Simulation summary

Si(100)-(2×1):H with H–Si–Si–H dimers, V atom (in C6H14O3V; bonded to 3 O, and to Si of the surface) of the adsorbed product of the step Si-H* + VO(OiPr)3 → Si-VO(OiPr)2* + iPrOH, adsorbate coverage of 0.85 per nm² | r²SCAN ΔSCF on r²SCAN+rVV10 geometries (remark: its lab check passed, but had no case like this; its calibration, in a metal, may not carry over; the product may have lower forms; less sure, as electrons probably drifted into a level that the hole pulls down; less sure for a transition metal in a compound) | core-level V 2p3/2 binding energy (from the vacuum level of the adsorbate-free surface, calibrated to one measured line) 520.23 eV